Calculations on an As-on-Ga antisite adjacent to a C-on-As substitution in zincblende GaAs (F-43m, no. 216) (charge -1) with DFT-r2SCAN (remark: such values missed their lab check, which had only other elements; one k-point can split like atoms by about 0.3 eV) yield a Ga 2p XPS binding energy shift from the pristine host (initial-state approximation, one atom 2.5 Å away from the defect center) of -0.16 eV, an initial-state Ga 2p core-level shift (CLS) in binding energy vs. pristine bulk, mean over 2 atoms 2.6 Å from the defect centre of -0.29 eV and an initial-state Ga 2p core-level shift (CLS) in binding energy vs. pristine bulk, mean over 3 atoms 4.3 Å from the defect centre of -0.30 eV. With DFT-r2SCAN, we obtain for an As-on-N substitution adjacent to a Ge-on-Ga substitution in hexagonal GaN (charge +1) (remark: such values missed their lab check, which had only other elements) an initial-state Ga 2p core-level shift (CLS) in binding energy vs. pristine bulk, mean over 3 atoms 2.8 Å from the defect centre of 0.55 eV, a Ga 2p XPS binding energy shift from the pristine host (initial-state approximation, one atom 3.0 Å away from the defect center) of 0.63 eV, an initial-state Ga 2p core-level shift (CLS) in binding energy vs. pristine bulk, mean over 4 atoms 3.3 Å from the defect centre of 0.52 eV, an initial-state Ga 2p core-level shift (CLS) in binding energy vs. pristine bulk, mean over 2 atoms 3.8 Å from the defect centre of 0.46 eV and an initial-state Ga 2p core-level shift (CLS) in binding energy vs. pristine bulk, mean over 2 atoms 4.0 Å from the defect centre of 0.42 eV.